| formula | space group | case | functional | remark | result |
|---|---|---|---|---|---|
| La2HfO5 | C2/c | Cl atom occupying an O lattice site (site 1 of 3), 2.5% Cl | TM | - | net spin moment of the cell 1 μB; largest spin moment on one atom 0.099 μB |
| SnSSe | I212121 | As atom occupying a Se lattice site, 25% As | DFT (LDA) | - | net spin moment of the cell 1 μB; largest spin moment on one atom 0.352 μB |
| Ba4TaRu3O12 | R-3m | neutral Ba vacancy (site 1 of 2), 40-atom cell | DFT-HSE06 | - | net spin moment of the cell 8 μB; largest spin moment on one atom 1.482 μB |
| LiNbO3-type ZnTiO3 | R3c | In substituting for Zn, 1 in 8 | SCAN+rVV10 | - | net spin moment of the cell 1 μB; largest spin moment on one atom 0.153 μB |
| M'-type gadolinium tantalate | - | Mo atom occupying a Ta lattice site, 12.5% Mo | PBEsol+SOC | doubtful | net spin moment of the cell 56.63 μB; largest spin moment on one atom 6.749 μB; largest orbital moment on one atom, in size 0.046 μB |
| nickel monoxide | R-3m | Rh atom occupying a Ni lattice site, 1 in 14 | DFT-r2SCAN | - | net spin moment of the cell 1 μB; largest spin moment on one atom 1.594 μB |
| K4Re2OCl10 | Fmmm | W atom occupying a Re lattice site, 1 in 4 | DFT-r2SCAN | not the ground state | net spin moment of the cell 5 μB |
| BaRhSbO6 | P312 | S atom occupying an O lattice site, 5.56% S | DFT-r2SCAN | - | net spin moment of the cell 6 μB; largest spin moment on one atom 0.991 μB |
| double perovskite strontium aluminum niobate | - | Ru atom occupying a Nb lattice site, 1 in 4 | MS-PBEl | - | net spin moment of the cell 3 μB; largest spin moment on one atom 1.926 μB |
| MnNiZn6 | P4/mmm | Co substituting for Ni, 1 in 4 | r2SCAN+rVV10 | doubtful | net spin moment of the cell 14.83 μB |
| InGa7Te2Se6 | P1 | neutral Ga vacancy (site 1 of 7), 32-atom cell | MS1 | doubtful: the moment doesn't fit the electron count, so bands are partly filled on this k-mesh | net spin moment of the cell 0.557 μB; largest spin moment on one atom 0.048 μB |
| CuCNS | P63mc | Ni atom occupying a Cu lattice site, 1 in 8 | PBEsol+U | - | net spin moment of the cell 1 μB; largest spin moment on one atom 0.873 μB |
| Ba2PoMnO6 | Fm-3m | neutral Mn interstitial, 40-atom cell | DFT-r2SCAN | not the ground state; doubtful: the moment doesn't fit the electron count, so bands are partly filled on this k-mesh | net spin moment of the cell 18.33 μB; largest spin moment on one atom 3.492 μB |
| MnFe4B2P | Fmmm | Cl atom occupying a P lattice site, 1 in 4 | HSE12 | - | net spin moment of the cell 53.33 μB; largest spin moment on one atom 3.195 μB |
| InNH5OF4 | P-1 | neutral F vacancy defect (site 4 of 4), 24-atom cell | LMBJ | - | net spin moment of the cell 1 μB; largest spin moment on one atom 0.493 μB |
| rutile-type silicon dioxide | - | Li atom occupying a Si lattice site, 1 in 8 | DFT (LDA) | doubtful: the moment doesn't fit the electron count, so bands are partly filled on this k-mesh | net spin moment of the cell 1.74 μB; largest spin moment on one atom 0.155 μB |
| In3Ga3STe5 | - | neutral Ga vacancy defect (next to 1 In and 3 Te) in a sheet, 60-atom cell | DFT (LDA) | - | net spin moment of the cell 1 μB; largest spin moment on one atom 0.352 μB |
| LiFeSi2O6 | C2/c | Mn atom occupying a Fe lattice site, 1 in 4 | DFT-PBEsol | not the ground state; doubtful: the moment doesn't fit the electron count, so bands are partly filled on this k-mesh | net spin moment of the cell 18.26 μB; largest spin moment on one atom 3.831 μB |
| Mg2SeTe | Cm | Cu atom occupying a Mg lattice site (site 4 of 4), 1 in 16 | DFT-PBEsol | doubtful: it relaxed to a cell whose proportions differ from the given one's by over 8% | net spin moment of the cell 1 μB; largest spin moment on one atom 0.277 μB |
| Sr2CuFeO3S | P4/nmm | Y atom occupying a Sr lattice site (9-fold site), 12.5% Y | HISS | - | net spin moment of the cell 19 μB; largest spin moment on one atom 4.127 μB |
| Hg3AsS4Br | P63mc | In atom occupying a Hg lattice site, 1 in 12 | r2SCAN+D4 | doubtful | net spin moment of the cell 0.111 μB; largest spin moment on one atom 0.029 μB |
| magnesium acetylide | P42/mnm | Re atom occupying a Mg lattice site, 1 in 16 | r2SCAN+rVV10 | - | net spin moment of the cell 1 μB; largest spin moment on one atom 0.531 μB |
| 1T-platinum(IV) sulfide | - | Bi atom occupying a Pt lattice site, 1 in 9 | DFT (LDA) | doubtful | net spin moment of the cell 0.000 μB; largest spin moment on one atom 0.000 μB |
| LiScNiSi | F-43m | neutral Li-on-Si antisite, 32-atom cell | MS2 | - | net spin moment of the cell 1.074 μB; largest spin moment on one atom 0.103 μB |
| HMnOCl | Cmc21 | neutral Mn vacancy, 32-atom cell | BEEF-vdW | - | net spin moment of the cell 5.005 μB; largest spin moment on one atom 4.498 μB |
| Ga6AlAs4Sb3 | Cm | neutral Sb vacancy (site 3 of 3), 42-atom cell | B3LYP | doubtful | net spin moment of the cell 0.500 μB; largest spin moment on one atom 0.068 μB |
| CrAuSe4 | P2/m | neutral Se vacancy (next to 2 Cr and 1 Se), 24-atom cell | r2SCAN+rVV10 | - | net spin moment of the cell 0.000 μB; largest spin moment on one atom 3.028 μB |
| BaSrPt | F-43m | Au substituting for Pt, 1 in 8 | WC | doubtful | net spin moment of the cell 0.087 μB; largest spin moment on one atom 0.001 μB |
| Hf5ZrCo4 | P4/mmm | Ni atom occupying a Co lattice site (14-fold site), 1 in 16 | DFT-PBEsol | doubtful | net spin moment of the cell 6.074 μB |
| Rb4K2Fe2O5 | Cm | Ba substituting for K, 1 in 4 | DFT-HSE06 | doubtful | net spin moment of the cell 0.257 μB; largest spin moment on one atom 3.547 μB |
| K5AuBi2 | R-3m | neutral Au-on-Bi antisite, 32-atom cell | MS2 | doubtful | net spin moment of the cell 0.041 μB |
| iron digermanide | I4/mcm | Cr atom occupying a Fe lattice site, 1 in 8 | DFT-r2SCAN | doubtful | net spin moment of the cell 13.11 μB |